Relaxed structures from a DFT study of Cu on Si's site at the C core of the 90° Shockley partial in SiC (F-43m)

They can include metastable forms and reference structures, such as a clean host or a free molecule. Learned potentials proposed many of the starting structures, and made any amorphous part.

The defect in the dipole's cell (C288CuSi287, charge -1), relaxed in r2SCAN:
576
Lattice="15.0888 -15.1411 0.0158 16.9147 15.1411 -0.0209 0 0 12.3218" pbc="T T T"
C 8.447 -7.87 0.013
Si 15.609 -7.254 0.006
C 15.643 -5.363 0.006
C 20.922 -5.393 0.008
Si 22.696 -4.796 0.022
Si 6.599 -4.694 0.01
Si 17.431 -4.737 0.006
C 22.739 -2.927 0.021
C 27.827 -2.903 0.009
C 6.522 -2.802 0.005
C 12.194 -2.819 0.001
C 17.534 -2.849 0.004
Si 2.87 -2.196 0.01
Si 14.034 -2.195 0.005
Si 19.338 -2.229 0
C 2.612 -0.309 0.031
C 14.295 -0.312 0.006
Si 0.806 0.322 0.003
Si 16.1 0.322 -0.002
Si 6.049 0.36 0.016
C 21.728 2.133 -0.007
C 16.284 2.211 0.002
C 27.281 2.181 -0.007
C 11.073 2.348 -0.005
Si 18.093 2.836 0.002
Si 12.827 2.901 0.002
C 18.16 4.73 0.004
C 23.564 4.685 0.021
C 12.868 4.768 0.007
Si 19.962 5.344 0.01
Si 25.362 5.341 0.003
Si 14.632 5.38 0.005
C 9.338 7.242 0
C 19.97 7.248 0.003
C 14.635 7.258 0.007
Si 11.099 7.862 0.023
Si 16.401 7.888 0.001
Si 21.76 7.884 0.007
C 16.36 9.776 -0.004
C 21.73 9.789 -0.005
Si 12.815 10.367 0.007
Si 18.125 10.408 -0.008
C 18.026 12.298 -0.016
Si 14.455 12.915 -0.018
Si 10.915 0.503 0.14
Si 23.601 2.736 0.084
C 11.071 9.726 0.051
Si 24.486 -2.285 0.165
C 25.061 -0.454 0.483
Si 8.814 0.506 1.166
C 26.52 -0.47 1.286
C 9.409 -2.728 1.448
C 13.054 -12.93 1.541
Si 14.814 -12.294 1.547
C 14.741 -10.405 1.547
C 20.032 -10.37 1.531
Si 11.144 -9.783 1.548
Si 16.506 -9.773 1.547
C 11.141 -7.869 1.545
C 16.489 -7.889 1.546
C 21.775 -7.887 1.54
Si 18.258 -7.258 1.545
Si 12.934 -7.245 1.547
C 18.283 -5.383 1.546
C 7.55 -5.293 1.546
C 12.968 -5.345 1.548
Si 20.056 -4.772 1.549
Si 9.367 -4.657 1.507
Si 14.772 -4.727 1.548
C 20.126 -2.905 1.544
C 14.878 -2.835 1.55
Si 16.697 -2.205 1.543
Si 11.338 -2.148 1.528
C 22.16 -0.506 1.511
C 16.94 -0.32 1.531
Si 18.779 0.301 1.508
Si 30.161 0.317 1.508
C 3.261 2.227 1.532
C 13.65 2.222 1.543
C 18.975 2.192 1.533
C 8.45 2.319 1.466
Si 15.431 2.85 1.544
Si 20.826 2.78 1.54
Si 26.285 2.774 1.544
Si 4.983 2.902 1.516
Si 10.202 2.948 1.526
C 15.498 4.738 1.544
C 20.86 4.696 1.544
C 26.277 4.708 1.533
C 10.221 4.796 1.54
Si 6.698 5.4 1.509
Si 11.99 5.386 1.546
Si 17.281 5.365 1.543
C 17.292 7.258 1.541
C 22.672 7.25 1.547
Si 13.745 7.879 1.547
Si 19.074 7.886 1.54
C 13.707 9.756 1.547
C 19.04 9.785 1.535
Si 15.456 10.399 1.535
Si 20.82 10.429 1.534
C 15.361 12.285 1.521
Si 17.1 12.931 1.521
C 16.879 14.823 1.516
Si 23.544 -7.292 1.554
Si 7.547 -7.229 1.557
C 23.534 -5.447 1.565
Si 25.272 -4.81 1.627
C 3.821 -2.814 1.554
Si 21.9 -2.32 1.561
Si 26.923 -2.307 1.55
Si 5.607 -2.144 1.567
C 5.334 -0.257 1.613
C 11.757 -0.296 1.591
Si 3.478 0.342 1.562
Si 13.503 0.33 1.561
C 24.506 2.187 1.63
Si 22.672 5.315 1.567
C 11.986 7.249 1.557
C 25.222 -2.959 1.716
Cu 24.018 0.165 1.979
C 9.093 -0.275 2.894
Si 8.6 -2.102 3.021
C 29.258 -0.33 3.004
Si 21.4 0.228 3.025
Si 27.366 0.283 2.956
Si 7.58 2.947 3.015
C 7.581 4.8 3.044
Si 14.448 12.924 3.049
C 15.716 -12.927 3.086
Si 17.464 -12.288 3.091
C 12.057 -10.415 3.086
C 17.396 -10.405 3.087
Si 13.836 -9.78 3.086
Si 19.15 -9.764 3.082
C 8.446 -7.876 3.094
C 13.825 -7.884 3.086
C 19.13 -7.895 3.085
Si 15.608 -7.257 3.086
Si 20.894 -7.28 3.084
Si 10.238 -7.225 3.082
C 15.642 -5.367 3.086
C 20.897 -5.428 3.091
C 10.257 -5.296 3.07
Si 22.663 -4.848 3.103
Si 12.081 -4.7 3.087
Si 17.428 -4.739 3.086
Si 6.651 -4.637 3.092
C 22.648 -3.032 3.11
C 17.528 -2.854 3.084
C 27.829 -2.889 3.092
C 12.163 -2.802 3.097
C 6.644 -2.667 3.091
Si 2.862 -2.199 3.086
Si 14.024 -2.189 3.092
Si 19.323 -2.232 3.081
C 2.62 -0.308 3.085
C 14.297 -0.306 3.114
C 19.558 -0.348 3.061
Si 0.817 0.323 3.067
Si 10.866 0.349 3.093
Si 16.11 0.322 3.088
C 21.693 2.129 3.092
C 11.017 2.239 3.061
C 16.291 2.211 3.08
C 27.254 2.178 3.058
C 5.824 2.35 3.068
Si 23.591 2.696 3.147
Si 18.1 2.834 3.074
Si 29.035 2.824 3.057
Si 12.793 2.857 3.078
C 12.848 4.738 3.085
C 18.165 4.731 3.079
C 23.559 4.671 3.125
Si 19.968 5.347 3.081
Si 25.357 5.33 3.079
Si 9.344 5.401 3.075
Si 14.621 5.365 3.083
C 14.628 7.247 3.085
C 9.337 7.252 3.085
C 19.98 7.259 3.079
Si 11.102 7.857 3.1
Si 16.396 7.882 3.08
Si 21.776 7.9 3.082
C 11.08 9.711 3.124
C 16.356 9.771 3.075
C 21.762 9.828 3.073
Si 12.815 10.37 3.09
Si 18.121 10.405 3.072
C 18.021 12.295 3.061
Si 6.013 0.499 3.215
Si 24.301 -2.289 3.286
C 23.726 -0.543 3.949
Si 8.106 0.51 4.251
C 22.235 -0.526 4.49
C 26.702 -0.376 4.54
C 13.042 -12.935 4.618
Si 14.809 -12.301 4.625
C 14.737 -10.409 4.627
C 20.031 -10.367 4.631
Si 11.151 -9.778 4.625
Si 16.504 -9.776 4.627
C 11.142 -7.868 4.621
C 16.487 -7.891 4.627
C 21.778 -7.886 4.624
Si 18.256 -7.26 4.625
Si 23.546 -7.285 4.641
Si 7.544 -7.231 4.633
Si 12.935 -7.247 4.624
C 18.279 -5.385 4.628
C 7.548 -5.298 4.631
C 12.97 -5.35 4.622
Si 20.051 -4.777 4.628
Si 9.363 -4.661 4.622
Si 14.773 -4.729 4.625
C 20.11 -2.913 4.633
C 3.804 -2.832 4.621
C 14.881 -2.841 4.626
C 9.401 -2.732 4.62
Si 21.874 -2.347 4.635
Si 26.939 -2.265 4.625
Si 16.696 -2.206 4.624
Si 5.572 -2.146 4.627
C 16.939 -0.322 4.624
Si 3.416 0.333 4.644
Si 13.439 0.342 4.649
Si 18.751 0.306 4.602
Si 30.142 0.312 4.563
C 3.255 2.227 4.62
C 13.639 2.223 4.623
C 18.96 2.197 4.617
C 8.44 2.32 4.55
Si 15.429 2.846 4.619
Si 20.799 2.8 4.612
Si 26.34 2.811 4.63
Si 4.979 2.907 4.62
Si 10.196 2.902 4.599
C 15.496 4.735 4.622
C 20.849 4.709 4.624
C 26.285 4.717 4.617
C 10.217 4.767 4.61
Si 22.658 5.329 4.637
Si 6.7 5.398 4.595
Si 11.984 5.375 4.626
Si 17.281 5.361 4.619
C 11.984 7.241 4.637
C 17.29 7.254 4.619
C 22.667 7.257 4.628
Si 13.745 7.873 4.625
Si 19.072 7.881 4.618
C 13.709 9.748 4.623
C 19.035 9.778 4.611
Si 15.456 10.399 4.612
Si 20.813 10.42 4.611
C 15.36 12.289 4.595
Si 17.102 12.932 4.597
C 16.883 14.825 4.579
C 23.541 -5.435 4.651
Si 25.292 -4.815 4.681
C 25.265 -2.969 4.731
Si 11.294 -2.151 4.652
C 5.161 -0.283 4.681
C 11.576 -0.267 4.696
C 24.571 2.15 4.749
Si 24.959 0.27 4.996
C 7.824 -0.283 5.962
Si 8.317 -2.137 6.093
C 19.61 -0.344 6.12
C 29.354 -0.337 6.118
Si 21.478 0.244 6.073
Si 27.555 0.264 6.073
C 21.691 2.149 6.145
C 5.875 2.255 6.144
Si 29.044 2.831 6.15
Si 7.589 2.933 6.103
C 7.58 4.787 6.129
Si 9.346 5.386 6.15
C 18.026 12.297 6.142
Si 14.461 12.91 6.138
C 15.711 -12.927 6.167
Si 17.459 -12.287 6.171
C 12.057 -10.412 6.168
C 17.396 -10.399 6.168
Si 13.837 -9.778 6.168
Si 19.149 -9.745 6.163
C 8.443 -7.878 6.175
C 13.823 -7.882 6.167
C 19.137 -7.873 6.165
Si 15.607 -7.255 6.167
Si 20.907 -7.258 6.164
Si 10.24 -7.239 6.162
C 15.641 -5.365 6.168
C 20.925 -5.388 6.171
C 10.27 -5.325 6.15
Si 22.7 -4.788 6.189
Si 6.599 -4.694 6.17
Si 12.089 -4.713 6.163
Si 17.428 -4.737 6.167
C 22.75 -2.909 6.195
C 27.837 -2.912 6.162
C 6.522 -2.802 6.166
C 12.193 -2.821 6.162
C 17.527 -2.849 6.168
Si 2.87 -2.197 6.169
Si 14.032 -2.196 6.166
Si 19.325 -2.226 6.162
C 2.613 -0.309 6.19
C 14.294 -0.313 6.167
Si 0.807 0.321 6.16
Si 16.097 0.322 6.155
Si 6.049 0.36 6.177
C 16.284 2.211 6.161
C 27.272 2.161 6.16
C 11.074 2.347 6.155
Si 18.091 2.836 6.156
Si 23.547 2.756 6.22
Si 12.828 2.901 6.162
C 18.159 4.73 6.162
C 23.551 4.685 6.187
C 12.868 4.767 6.167
Si 19.959 5.346 6.163
Si 25.353 5.331 6.159
Si 14.632 5.379 6.164
C 9.34 7.239 6.16
C 19.969 7.248 6.161
C 14.635 7.258 6.166
Si 11.102 7.857 6.18
Si 16.401 7.887 6.16
Si 21.758 7.885 6.164
C 11.076 9.718 6.205
C 16.36 9.775 6.154
C 21.729 9.789 6.155
Si 12.82 10.361 6.163
Si 18.125 10.407 6.151
Si 24.518 -2.306 6.322
Si 10.916 0.502 6.3
C 25.079 -0.488 6.799
Si 8.815 0.505 7.327
C 26.603 -0.488 7.486
C 9.408 -2.73 7.609
C 8.451 2.318 7.627
C 13.057 -12.933 7.701
Si 14.816 -12.295 7.707
C 14.741 -10.405 7.707
C 20.033 -10.37 7.692
Si 11.132 -9.802 7.709
Si 16.507 -9.772 7.708
C 11.131 -7.883 7.706
C 16.492 -7.885 7.707
C 21.777 -7.886 7.701
Si 12.929 -7.252 7.708
Si 18.262 -7.252 7.706
Si 23.547 -7.295 7.713
Si 7.545 -7.229 7.717
C 12.964 -5.35 7.709
C 18.29 -5.372 7.707
C 23.541 -5.45 7.723
C 7.549 -5.294 7.706
Si 20.066 -4.756 7.709
Si 9.366 -4.659 7.668
Si 14.77 -4.729 7.709
C 20.144 -2.874 7.706
C 3.821 -2.814 7.714
C 14.874 -2.836 7.712
Si 21.921 -2.276 7.72
Si 26.961 -2.326 7.715
Si 16.692 -2.205 7.706
Si 5.606 -2.144 7.728
Si 11.337 -2.149 7.689
C 22.164 -0.387 7.662
C 16.93 -0.319 7.696
Si 3.477 0.342 7.723
Si 13.503 0.33 7.723
Si 18.755 0.307 7.671
Si 30.173 0.314 7.664
C 3.262 2.227 7.693
C 13.651 2.222 7.704
C 18.964 2.196 7.696
Si 26.27 2.729 7.706
Si 15.432 2.85 7.705
Si 20.803 2.799 7.699
Si 4.983 2.902 7.677
Si 10.203 2.947 7.687
C 15.498 4.738 7.705
C 20.851 4.707 7.706
C 26.247 4.671 7.695
C 10.222 4.794 7.701
Si 22.658 5.329 7.725
Si 6.698 5.4 7.67
Si 11.991 5.384 7.707
Si 17.281 5.365 7.703
C 11.988 7.246 7.718
C 17.291 7.258 7.702
C 22.668 7.255 7.708
Si 13.746 7.876 7.708
Si 19.074 7.886 7.701
C 13.709 9.752 7.707
C 19.039 9.785 7.695
Si 15.458 10.397 7.695
Si 20.819 10.429 7.694
C 15.366 12.282 7.68
Si 17.104 12.93 7.681
C 16.887 14.821 7.674
Si 25.288 -4.832 7.784
C 5.333 -0.257 7.773
C 11.758 -0.297 7.752
C 24.384 2.114 7.813
C 25.259 -2.991 7.87
Si 23.913 0.235 8.034
C 9.093 -0.275 9.055
Si 27.417 0.271 9.109
C 15.717 -12.926 9.247
C 12.056 -10.417 9.246
C 17.397 -10.403 9.247
Si 13.837 -9.78 9.246
Si 19.151 -9.762 9.242
C 13.825 -7.884 9.246
C 19.132 -7.891 9.245
Si 15.609 -7.256 9.246
Si 20.896 -7.276 9.243
Si 10.237 -7.227 9.243
C 15.644 -5.366 9.247
C 20.902 -5.421 9.248
C 10.256 -5.298 9.231
Si 12.08 -4.701 9.248
Si 17.431 -4.736 9.247
C 17.532 -2.849 9.245
Si 2.862 -2.199 9.248
Si 19.325 -2.226 9.244
Si 8.599 -2.102 9.182
C 2.62 -0.308 9.247
C 19.548 -0.339 9.227
C 29.288 -0.333 9.165
Si 0.818 0.322 9.229
Si 21.348 0.262 9.196
C 11.017 2.239 9.223
C 16.291 2.212 9.245
C 27.254 2.172 9.214
C 5.824 2.35 9.229
Si 18.098 2.836 9.243
Si 29.037 2.824 9.215
Si 7.58 2.946 9.176
Si 12.793 2.857 9.24
C 12.848 4.738 9.247
C 18.164 4.732 9.243
C 7.582 4.799 9.204
Si 19.965 5.35 9.249
Si 25.355 5.332 9.243
Si 9.344 5.399 9.236
Si 14.621 5.365 9.245
C 9.339 7.249 9.245
C 14.628 7.247 9.247
C 19.979 7.26 9.242
Si 16.396 7.882 9.242
Si 21.773 7.904 9.245
C 16.356 9.771 9.237
C 21.761 9.83 9.235
Si 18.121 10.405 9.234
C 18.021 12.295 9.224
Si 14.46 12.919 9.214
Si 17.466 -12.287 9.252
C 8.444 -7.878 9.254
Si 22.668 -4.848 9.255
Si 6.651 -4.636 9.253
C 22.673 -3.024 9.253
C 27.845 -2.902 9.262
C 12.162 -2.803 9.259
C 6.643 -2.667 9.251
Si 14.023 -2.189 9.255
C 14.296 -0.306 9.277
Si 10.866 0.349 9.254
Si 16.107 0.323 9.255
C 21.667 2.153 9.263
Si 23.542 2.764 9.343
C 23.55 4.689 9.284
Si 11.106 7.852 9.264
C 11.087 9.703 9.291
Si 12.822 10.363 9.255
Si 24.354 -2.345 9.421
Si 6.013 0.499 9.376
C 23.846 -0.512 9.876
Si 8.106 0.51 10.412
C 22.317 -0.513 10.575
C 26.748 -0.369 10.68
Si 30.146 0.313 10.73
C 8.44 2.32 10.711
C 16.884 14.825 10.745
C 13.044 -12.934 10.777
Si 14.81 -12.3 10.785
C 14.738 -10.408 10.787
C 20.031 -10.367 10.791
Si 11.154 -9.774 10.787
Si 16.506 -9.775 10.787
C 11.143 -7.866 10.782
C 16.489 -7.888 10.787
C 21.778 -7.885 10.783
Si 18.259 -7.257 10.785
Si 23.547 -7.285 10.799
Si 7.545 -7.229 10.796
Si 12.937 -7.245 10.785
C 18.285 -5.379 10.787
C 23.542 -5.436 10.806
C 7.549 -5.296 10.792
C 12.972 -5.348 10.783
Si 20.059 -4.771 10.787
Si 25.294 -4.816 10.845
Si 9.363 -4.66 10.783
Si 14.775 -4.728 10.786
C 20.131 -2.899 10.785
C 3.804 -2.832 10.783
C 14.884 -2.839 10.787
C 9.401 -2.731 10.78
Si 21.904 -2.338 10.778
Si 26.947 -2.261 10.787
Si 11.294 -2.151 10.813
Si 16.699 -2.205 10.787
Si 5.572 -2.145 10.788
C 5.161 -0.283 10.842
C 16.944 -0.32 10.789
Si 3.416 0.334 10.806
Si 13.438 0.342 10.812
Si 18.757 0.309 10.78
C 3.255 2.227 10.782
C 13.639 2.224 10.785
C 18.962 2.2 10.787
Si 15.429 2.847 10.783
Si 20.801 2.802 10.801
Si 26.348 2.819 10.787
Si 4.979 2.907 10.78
Si 10.196 2.902 10.761
C 15.496 4.736 10.785
C 20.851 4.71 10.794
C 26.288 4.723 10.776
C 10.217 4.768 10.772
Si 22.658 5.338 10.813
Si 6.7 5.398 10.755
Si 11.984 5.375 10.789
Si 17.28 5.362 10.784
C 11.984 7.241 10.802
C 17.29 7.255 10.782
C 22.667 7.262 10.789
Si 13.745 7.872 10.79
Si 19.072 7.882 10.782
C 13.71 9.747 10.791
C 19.035 9.778 10.774
Si 15.456 10.399 10.777
Si 20.813 10.42 10.774
C 15.362 12.289 10.764
Si 17.103 12.932 10.762
C 25.265 -2.966 10.899
C 11.575 -0.267 10.857
C 24.572 2.157 10.873
Si 24.999 0.285 11.064
C 7.824 -0.283 12.123
Si 21.576 0.224 12.249
Si 27.543 0.289 12.23
C 15.71 -12.926 12.329
Si 17.458 -12.287 12.332
C 12.063 -10.404 12.328
C 17.396 -10.4 12.329
Si 13.841 -9.774 12.329
Si 19.148 -9.746 12.324
C 13.826 -7.878 12.327
C 19.136 -7.875 12.326
Si 20.905 -7.26 12.324
Si 10.244 -7.233 12.324
C 10.273 -5.321 12.31
Si 12.091 -4.711 12.323
Si 8.317 -2.136 12.254
C 19.648 -0.349 12.277
C 29.343 -0.332 12.287
C 5.875 2.255 12.305
Si 29.048 2.839 12.307
Si 7.589 2.933 12.264
C 7.58 4.788 12.29
Si 9.345 5.389 12.311
